First-principles data

SrBi2O4 (C2/m, #12), -1.5% biaxial strain in the (100) plane by rVV10 => lowest Γ-point phonon frequency excluding acoustic modes (imaginary reported as negative) 38.10 cm^-1